{"compound": "amorphous ternary oxide containing gallium and zinc in a mole ratio of 1 to 2", "system": "O atom (bonded to 1 Ga and 3 Zn; 3.23 Å from the defect) at an O vacancy (charge 0; the missing O was bonded to 2 Ga and 1 Zn; nearest metals Zn at 1.5 Å, Ga at 1.9 Å, Ga at 2.4 Å, Zn at 3.2 Å and Zn at 3.4 Å)", "method": "DFT-r2SCAN", "remark": "not checked against measurements; a learned potential made the glass; with the core hole its sign may differ", "O 1s BE shift (initial state only) vs. mean O BE of the defect-free film [eV]": 0.51, "ΔEB(O 1s, initial state) with respect to the same site in the defect-free cell [eV]": -0.15}